Q: What does r2SCAN+rVV10 give for the etch step (*Si)(*SiH)2SiH + H(g) → Si-H-Si, with the radical bridging the two atoms whose bond has parted (H• breaking the Si-Si chain bond) on Si(110) with a single hydrogen atom chemisorbed on each first-layer silicon atom (periodic slab with a lateral area of 1.25 nm²)?
A: The change in outward dipole moment per cell after the reaction step and removal of any gaseous product, relative to the surface before the step is 0.03 e Å.

Task: estimate the PBEsol on r2SCAN+rVV10 geometries result for perovskite KTaO3 with 1 Ta replaced by Nb in a supercell of 8 formula units (space group R3m, zero stress, pseudocubic axes with a ≤ b ≤ c) (remark: not checked against measurements).
Answer: mean Born dynamical charge of niobium in the a direction 8.74 e, average Born effective charge of Nb along the b axis 8.74 e, mean Born effective charge Z*cc of Nb 8.74 e, mean Born dynamical charge of oxygen in the a direction -3.31 e, average Born effective charge of O along the b axis -3.31 e and mean Born effective charge Z*cc of O -3.31 e

Q: What does PBEsol give for the band of the O-H stretch of hydrogen-bonded OH bonded to Si (one mode per cell) at the reacting site before the step O-Ru(EtCp)* + N2H4 → O-Ru(NHNH2)* + EtCpH (earlier: Ru(EtCp)(dmpd) binds at O-H and loses dmpd as Hdmpd; dmpd = 2,4-dimethylpentadienyl) on SiO2(101) (α-cristobalite, 4.9 single silanols/nm²) (lateral cell size 1.6 nm²) (remark: such values missed their lab check in r2SCAN+rVV10; another conformer than in r2SCAN+rVV10)?
A: The harmonic vibrational frequency is 3264 cm^-1.

Q: What does r2SCAN+rVV10//rev-vdW-DF2 give for the bond-breaking step CH3CH2I* → CH3CHI* + hydrogen adatom on iridium (111) with a preadsorbed PF3 density of 2.9 nm⁻² (simulation cell of 1.03 nm² in the surface plane) (remark: the same calculation in rev-vdW-DF2 missed its lab check on clean surfaces' barriers; an adsorbed state may be short-lived; further bonds break past the saddle)?
A: The Ea,rev (from separately adsorbed products) is 0.86 eV.

Task: estimate the r2SCAN result for a pair made of substitutional zirconium on the scandium site and substitutional aluminum on the scandium site (ZrSc–AlSc) in cubic scandium oxide (Ia-3) (lowest-energy structure taken separately for each charge) (remark: not checked against measurements).
Answer: relaxation volume (charge state +1, electron reservoir at the VBM) -6.5 Å3, relaxation volume of the defect with charge +1, electron chemical potential at the CBM -5.2 Å3, minimum dE_f/dε over defect orientations for biaxial tensile strain in the (001) plane, q = +1, EF at the VBM 79 meV/%, largest (most positive) strain derivative of the formation energy among defect orientations, (001) biaxial tension, charge state +1, Fermi level at the valence band maximum 83 meV/%, rate of change of the formation energy with uniaxial-stress tensile strain along [110], q = +1, Fermi energy at the valence band edge, lowest value over orientations 24 meV/% and formation energy change per unit tensile strain under [110] uniaxial stress, highest value over orientations, q = +1, EF at the valence band maximum 37 meV/%

Task: estimate the ωB97M-V/SMD//B3LYP-D4 result for oxalic acid cleavage of the Al-N bond in Al(OH)2(H2O)-NHAl(OH)2(H2O), a cluster model of AlN, in aqueous solution (1 M etchant, 3 more waters treated explicitly, bond from the metal to the incoming group forms first) (remark: this method missed its lab check; no saddle was found, so a constrained structure stands in for it; includes the metal's uptake of water; the metal may hold too few waters; forms with a further bridge, which can be much lower, were left out).
Answer: ΔE‡_elec (separated reactants → TS2, Al–O bond formation) -119.9 kJ/mol

Task: estimate the binary-encounter-Bethe (BEB) theory on G0W0 levels//ωB97X-D3(BJ) result for gaseous HfCl4(SMe2) (name: tetrachloro(dimethyl sulfide)hafnium) (remark: not checked against measurements).
Answer: Maxwellian EII rate coefficient at kT_e = 2 eV 5.4e-16 m³/s, Maxwellian EII rate coefficient at kT_e = 3 eV 5.2e-15 m³/s, Maxwellian EII rate coefficient at kT_e = 5 eV 3.7e-14 m³/s and Maxwellian EII rate coefficient at kT_e = 10 eV 2e-13 m³/s

Task: estimate the r2SCAN+rVV10 result for the Ru(0001)/Hf0.5Zr0.5O2(100)/Ru(0001) heterostructure in short circuit with Hf0.5Zr0.5O2 in the P42/nmc phase (8 cation planes thick, ordered alloy, clamped to the polar phase's lattice, pseudocubic indices, fourfold axis in the plane along the polar phase's long axis, hcp Ru strained to fit the film, abrupt single-domain model) (remark: not checked against measurements; the electrode is strained by up to 5.9%).
Answer: out-of-plane E-field magnitude inside the film 0.4 MV/cm